According to DD-PBE0 on HSE06 geometries, the (Si_Hf + Mg_Hf) complex in ZrHfO₄ [Pc, #7] (polar orthorhombic phase, Hf and Zr in alternate (001) planes, charge -1, spin 1/2, about C1 symmetry, nucleus: O with 2 Hf at 2.08 to 2.15 Å, 1 Zr at 2.20 Å and 1 O at 2.34 Å, 2.34 Å from the atom with the most spin) (remark: this charge is never the stable one) has a ¹⁷O isotropic hyperfine coupling constant of -39.4 MHz, a uniaxial hyperfine constant b of the oxygen-17 nucleus (A∥ = a + 2b) of -37.4 MHz, a ¹⁷O NQCC of -2.30 MHz and a Voronoi atomic spin population ρ of 0.223 electrons.
At the transition-state theory on PBEsol with r2SCAN+rVV10's prefactor level, a single Bi adatom at an A step (with a square microfacet) of Ag(111) (remark: the same calculation in r2SCAN+rVV10 missed its lab check on barriers; only a scale, as the barrier is under 3 kT) shows a terrace site-to-site jump frequency per path at 25 °C of 8.7e+10 s⁻¹, a terrace site-to-site jump frequency per path at 100 °C of 1.5e+11 s⁻¹, a terrace site-to-site jump frequency per path at 250 °C of 2.8e+11 s⁻¹ and a terrace site-to-site jump frequency per path at 400 °C of 4e+11 s⁻¹.
According to rev-vdW-DF2, the band of the O-H stretch of OH bonded to Si (one mode per cell) at the reacting site after the step Hf-O-H* + ZrCl4 → Hf-O-ZrCl3* + HCl (earlier: HfCl4 binds at O-H and loses Cl as HCl, then H2O replaces the grafted group's Cl with OH, releasing HCl (three times)) on (101) surface of α-cristobalite SiO₂ with 4.9 Q³ silanols/nm² (1.6 nm² surface cell) (remark: such values missed their lab check in r2SCAN+rVV10; the product may have lower forms) has a ν̃_harm of 3665 cm^-1.
According to transition-state theory on r2SCAN+rVV10, a single sodium atom on the (100) face of tungsten (remark: this method missed its lab check on barriers; the program warned about an electronic state; the slab's magnetism may be an artefact) has a jump rate per path in the next-easiest direction after the easiest at 25 °C of 1.4e+10 s⁻¹ and a jump rate per path in the next-easiest direction after the easiest at 100 °C of 3.9e+10 s⁻¹.
According to DFT-r2SCAN, diffusion of the pair of substitutional W and a vacancy on Ti sites along the (131) twin boundary in C54 TiSi2 (axis convention a < b < c (shortest to longest)) (remark: not checked against measurements; a lower path may exist) has a migration barrier E_m, [101̄] direction of 4.99 eV, a lowest activation energy for migration along the boundary minus that in the bulk of -0.62 eV and a migration barrier in the easiest direction minus the bulk's, plus the segregation energy of -1.72 eV.
According to harmonic transition-state theory on rev-vdW-DF2, SiH₃Cl* scission to SiH₃* + Cl* over Ni-terminated δ-phase Ni₂Si (100) (lattice axes b < a < c) carrying 5.7 preadsorbed CO per nm² (supercell area of 1.05 nm²) (remark: this method missed its lab check on clean surfaces' barriers; the barrier may be too high, as the path starts above the reactants' lowest state; the layer rearranges into a higher form than its reference, and a lower one may exist; no saddle was found on the path) has a log10 of the reactive sticking probability at 300 °C, assuming no blocking by the layer of -0.1.
According to ωB97X-D3(BJ), an intermediate in the gas-phase ligand metathesis ScBr₃ + In(CH₃)₃ → Sc(CH₃)Br₂ + In(CH₃)₂Br (S = 0, new bonds formed and old bonds not yet broken) has an In–Br distance (bond formed in the reaction) of 2.74 Å and a Mayer bond order of the In–Br bond formed in the reaction of 0.32.
At the rev-vdW-DF2 level, an ordered monolayer of the alcohol C12H26O (R-OH → RO* + H*, R = dodecyl, H* on a surface anion) on adsorbate-free MgO(100) (Γ = 3.79 molecules nm⁻², 1/cell) (remark: this kind of calculation missed its lab check; such tilts were far too large; protons moved, so the layer isn't quite the equation's product) shows an angle between the chain axis and the surface normal of 48 degrees.
At the PBEsol on rescaled r2SCAN geometries (VASP) level, Li substituting for Cd at the I2 intrinsic stacking fault on (0001) in hexagonal CdSe [P6₃mc, #186] (defect charge of -1) (remark: not checked against measurements; uncertain by about 0.01 eV from the potential step across the fault) shows a dopant segregation energy at the site closest to the fault plane, taken from the side of the polar fault with the lower dopant energy, negative values meaning segregation is favored of 0.022 eV and a dopant segregation energy at the most favorable site near the fault, taken from the side of the polar fault with the lower dopant energy, negative values meaning segregation is favored of 0.005 eV.
According to BEEF-vdW on rescaled rev-vdW-DF2 geometries, P migration toward the Si/Ti-terminated (0001) face of Ti₅Si₃ from just beneath it (phosphorus at 2.1 atoms/nm², resurfacing from the most favorable site at most 2.15 Å deep to the most favorable surface site) (remark: not checked against measurements) has an overall electronic energy barrier (w/o ZPVE) of 2.74 eV.
At the r2SCAN+rVV10 level, a single Nb adatom on monolayer h-BN (remark: this method missed its lab check on metal adatoms) shows an adsorption energy relative to the free atom (negative = bound) of -0.928 eV.
At the r2SCAN ΔSCF level, a Zn atom (neighbours O at 2.00, 2.04, 2.10, 2.18 and 2.20 Å; nearest metal In at 3.09 Å) in a-In–Ga–Zn–O with cation ratio In:Ga:Zn = 4:1:1 (melt-quench model no. 6, without defects) (remark: not checked against measurements; a learned potential made the glass) shows a Zn 2p core-level binding energy shift relative to the Zn average in the defect-free film of -0.19 eV.
According to B3LYP-D4/C-PCM, the fifth transition state in the aqueous cleavage of the Ge-N bond of GeF3-NH2 (a cluster model of the oxidised surface of a nitride of Ge) by H2O2 (keeping its O-O bond) (3 further explicit waters, etchant at 1 mol/L, associative path; at this point: Ge-N breaks and H transfer) has a distance between the central Ge and the leaving N of 2.818 Å and an imaginary-mode frequency ν_i (magnitude) of 157 cm^-1.
According to optB88-vdW//rev-vdW-DF2, the reaction HCOOH* → COOH* + H* on Ru(10-15) precovered with 1.8 (EtCp) per nm² (1.69 nm² cell) (remark: the same calculation in rev-vdW-DF2 missed its lab check on clean surfaces' barriers; any barrier to entering the layer is left out; the saddle is mainly another motion than the bond's breaking) has an energy of the activated complex relative to the reactant in the gas phase of -1.17 eV.
At the DFT-r2SCAN level, a Zn atom (with a share of the trapped electrons; neighbours O at 1.97, 2.03 and 2.10 Å; nearest metal Zn at 2.56 Å; 1.56 Å from the defect) at an O vacancy (charge 0; the missing O was bonded to 4 Zn; nearest metals Zn at 1.6 Å, Zn at 1.7 Å, Zn at 1.8 Å, Zn at 2.5 Å and In at 3.0 Å) in amorphous In-Zn-O with In:Zn = 1:5 (remark: not checked against measurements; a learned potential made the glass; it may ionize in a larger cell; with the core hole its sign may differ) shows an initial-state zinc 1s core-electron binding energy minus its mean value in the film without defects of 0.83 eV and a Zn 1s binding energy shift without final-state effects, relative to the same atom in the absence of the defect of 1.03 eV.
According to harmonic transition-state theory on rev-vdW-DF2, the reaction Mo((CH3)3CN)(N(CH3)2)2* → Mo((CH3)3CN)(N(CH3)2)* + N(CH3)2* on Si-terminated Mo5Si3(110) (remark: this method missed its lab check on barriers; a ligand is bound by another atom than usual; the barrier may be too low, as DFT didn't follow the whole path) has a log10 of the reverse rate constant in s⁻¹ at 300 °C, per site at unit coverages of 1.0.